DFT results

rhombohedral SnAs2Po4 in R-3m, No. 166 by r²SCAN+rVV10 -> ΔEf with SOC 0.064 eV per atom
rhombohedral PuPm3Cs3S8 in R-3m, No. 166 by r²SCAN+rVV10 (remark: 4f levels left out) -> ΔEf with SOC -2.077 eV per atom
cubic NpCsSe3 in Pm-3m, No. 221 by r²SCAN+rVV10 -> ΔEf with SOC -1.417 eV per atom
cubic NpDyK2O6 in Fm-3m, No. 225 by DFT (r2SCAN) (remark: 4f levels left out) -> ΔEf with SOC -2.921 eV per atom
rhombohedral Np3DyCs2O12 in R-3m, No. 166 by DFT (r2SCAN) -> ΔEf with SOC -3.018 eV per atom
tetragonal ThNd2PN5 in I4/mcm, No. 140 by DFT (r2SCAN) (remark: 4f levels left out) -> ΔEf with SOC -1.540 eV per atom
cubic Sn2La6C in Fm-3m, No. 225 by DFT (r2SCAN) -> ΔEf with SOC -0.582 eV per atom, N(EF) including spin-orbit coupling 0.71 per eV per atom
tetragonal Pt2CeGe2 in P4/nmm, No. 129 by DFT (r2SCAN) -> ΔEf with SOC -0.977 eV per atom, N(EF) including spin-orbit coupling 0.58 per eV per atom
tetragonal InPd2U2 in P4/mbm, No. 127 by DFT (r2SCAN) -> ΔEf with SOC -0.451 eV per atom, N(EF) including spin-orbit coupling 1.14 per eV per atom
cubic NpPrCs2O6 in Fm-3m, No. 225 by DFT (r2SCAN) (remark: 4f levels left out) -> ΔEf with SOC -2.793 eV per atom
monoclinic PaSmSr2O6 in P2_1/c, No. 14 by DFT (r2SCAN) (remark: 4f levels left out) -> ΔEf with SOC -3.612 eV per atom
monoclinic NpPm2Rb2S6 in C2/m, No. 12 by r²SCAN+rVV10 (remark: 4f levels left out) -> ΔEf with SOC -2.052 eV per atom
monoclinic PaHoS4 in P2/m, No. 10 by r²SCAN+rVV10 (remark: 4f levels left out) -> ΔEf with SOC -2.005 eV per atom
monoclinic PaDySe4 in C2/m, No. 12 by r²SCAN+rVV10 (remark: 4f levels left out) -> ΔEf with SOC -1.775 eV per atom
cubic BiAgPt4 in F-43m, No. 216 by DFT (r2SCAN) -> ΔEf with SOC 0.029 eV per atom
Tm2NpN4 in Pbam by DFT (r2SCAN) (remark: 4f levels left out) -> ΔEf with SOC -1.833 eV per atom
monoclinic PaHoSe4 in C2/m, No. 12 by r²SCAN+rVV10 (remark: 4f levels left out) -> ΔEf with SOC -1.774 eV per atom
Ca3Nd2UN6 in C2/m by DFT (r2SCAN) (remark: 4f levels left out) -> ΔEf with SOC -1.550 eV per atom
tetragonal PaNdN2Se in I4mm, No. 107 by DFT (r2SCAN) (remark: 4f levels left out) -> ΔEf with SOC -2.010 eV per atom
Ba2PrPaO6 in P21/c by DFT (r2SCAN) (remark: 4f levels left out) -> ΔEf with SOC -3.553 eV per atom
Laves phase Bi2Cs by r²SCAN+rVV10 -> ΔEf with SOC -0.453 eV per atom
double perovskite TaHoEu2O6 by DFT (r2SCAN) (remark: 4f levels left out) -> ΔEf with SOC -3.461 eV per atom
Cs2NdNpO6 in Fm-3m by DFT (r2SCAN) (remark: 4f levels left out) -> ΔEf with SOC -2.803 eV per atom
orthorhombic USm2S5 in Pnma, No. 62 by DFT (r2SCAN) (remark: 4f levels left out) -> ΔEf with SOC -2.202 eV per atom